Task: estimate the r2SCAN result for Ba4CaNb3O12 (Im-3m, no. 229).
Answer: ⟨V_Bader⟩(Ba) 22.3 Å³, ⟨V_Bader⟩(Ca) 10.3 Å³, ⟨V_Bader⟩(Nb) 9.3 Å³ and ⟨V_Bader⟩(O) 13.4 Å³

Task: estimate the r2SCAN result for Sc3Ni8Sn (R3m, no. 160).
Answer: density of electronic states at εF 0.82 per eV per atom

Q: What does r2SCAN give for CaMg5Rh2 (Immm, no. 71)?
A: The ε′(633 nm) is -11 and the optical dielectric constant (imaginary part, 633 nm) is 12.

Task: estimate the r2SCAN result for SrLaRh2Ga4 (Amm2).
Answer: principal EFG component Vzz at the Sr site -6.50 ×10²¹ V/m², electric field gradient asymmetry η at the strontium nucleus 1, Sr quadrupolar coupling constant CQ (absolute value) 47.9 MHz, highest ν_NQR(Sr) 7.30 MHz, principal EFG component Vzz at the La site 9.39 ×10²¹ V/m² and electric field gradient asymmetry η at the lanthanum nucleus 0.46

Q: What does r2SCAN give for TiAgAl (Imma, no. 74)?
A: The magnetic moment at the Ti site is 1.12 μ_B and the magnetic moment at the Ag site is 0.04 μ_B.

Q: What does r2SCAN give for Mg2Pd6BAs (P-1, no. 2)?
A: The occupation n_4d per Pd atom is 9.3, the centroid of the occupied Pd 4d PDOS (EF = 0) is -3.33 eV, the occupation n_2p per B atom is 2.4, the centroid of the occupied B 2p PDOS (EF = 0) is -4.94 eV, the occupation n_4s per As atom is 1.6 and the centroid of the occupied As 4s PDOS (EF = 0) is -12.22 eV.

Task: estimate the r2SCAN shifted to the HSE06 gap result for Ag3In2(AsO4)3 (C2/c).
Answer: refractive index (589 nm, nearly ⊥ ab plane) 1.94, b-axis refractive index at 589 nm 1.97 and refractive index at 589 nm in a direction 3° from the a axis 2.00

Q: What does r2SCAN+rVV10 give for RbPuBr6 (C2/m)?
A: The magnetic moment per atom is 0.00 μB/atom.